DFT results

Q: What does rev-vdW-DF2 give for the band of the symmetric C-H stretch of CH3 bonded to N (3 modes per cell) at the reacting site after the step O-H* + Hf(NEtMe)4 → O-Hf(NEtMe)3* + HNEtMe on low-cristobalite SiO₂(101) (single-silanol coverage: 4.9 nm⁻²) (1.6 nm² cell) (remark: not checked against measurements; the product may have lower forms)?
A: The I_IR per cell (E ⊥ surface) is 100 km/mol.

Q: What does GGA-PBEsol give for the band of the rock of SiH3 bonded to Si (2 modes per cell) at the reacting site after the step Si2H6(g) → SiH3* + SiH3* (at the two atoms of one dimer (bare Si and bare Ge)) on Si(001)-(2×1) surface terminated with hydrogen except at the reaction site (2.4 nm² cell) (remark: not checked against measurements; the product may have lower forms; rough, from few k-points)?
A: The I_IR per cell (in-plane, x + y) is 9.8 km/mol.